DFT results

When Pb7S2Se2Te3 (P-1) is calculated with HISS+SOC, the computed smallest direct gap is 0.228 eV.

We ran HSEsol on CuBiSF2 (Cmcm) and found that its computed smallest direct gap is 3.291 eV and its hole mass (harmonic mean over directions) is 0.711 m_e.

We ran HISS on an ilmenite-type zinc metatitanate(10-11) slab (R-3) (t_film = 4.2 Å) and found that its computed smallest direct gap is 5.683 eV. When bulk ZnTiO3 (R-3) is measured, the band gap is 3.1 eV.

We ran r2SCAN+D4 on the (11-20) surface of CdHgZn3Te5 (R3m) (8.8 Å film) and found that its computed smallest direct gap is 1.736 eV.

We ran HSE06 hybrid DFT on a CsHg2GaSe4(001) slab (I222) (t_film = 13.7 Å) and found that its computed smallest direct gap is 2.558 eV.

When Hf3S5Te (P31m) is calculated with DFT-LDA, the computed smallest direct gap is 1.118 eV.

When a Si2CGe(100) slab (C2) (t_film = 6.9 Å) is calculated with DFT (PBEsol), the computed smallest direct gap is 0.754 eV.

When a Sr2HfS4(100) slab (Pbam) (t_film = 18.2 Å) is calculated with rev-vdW-DF2, the computed smallest direct gap is 1.490 eV.

When a Na2TlPS4(100) slab (I-42m) (t_film = 7.0 Å) is calculated with HSE06 hybrid DFT, the computed smallest direct gap is 3.376 eV.

We ran HSE06 hybrid DFT on an ordered Mg0.5Hg0.5S(010) slab (Cm) (t_film = 9.4 Å) (remark: doubtful: the cell's symmetry or starting geometry may have kept it from a lower structure) and found that its computed smallest direct gap is 2.340 eV.

When a SrPtPoO6(11-20) slab (P312) (t_film = 10.8 Å) is calculated with DFT (PBEsol) (remark: doubtful: the cell isn't fully relaxed), the computed smallest direct gap is 0.134 eV.

We ran HSEsol on the (100) surface of Ag2TeI4 (I4/m) (12.0 Å film) and found that its computed smallest direct gap is 1.894 eV.